First-principles data

* Fddd Sc2Te3(001) on F-43m GaAs(110): r2SCAN+rVV10 work of interfacial separation 1.02 J/m², shortest nearest-neighbor distance across the interface 2.66 angstrom, interface dipole potential step ΔV -0.136 eV
* Cmcm HfSi2(010) on Cmcm YSi(001), fit 3: r2SCAN+rVV10 work of interfacial separation 2.26 J/m², shortest nearest-neighbor distance across the interface 2.40 angstrom, contact potential difference V_CPD 1.83 eV
* Fm-3m Ca(100) on Cmcm LaRh(001), fit 3: r2SCAN+rVV10 work of interfacial separation 1.72 J/m², shortest nearest-neighbor distance across the interface 2.90 angstrom, contact potential difference V_CPD -0.381 eV
* anti-anatase-type Mo2N(001) covered by Cd(0001): r2SCAN+rVV10 work of separation (WoS) 1.75 J/m², min(W_sep, 2γ_metal) 0.919 J/m², Young contact angle θ_Y 0 deg, interlayer distance at the interface 2.44 angstrom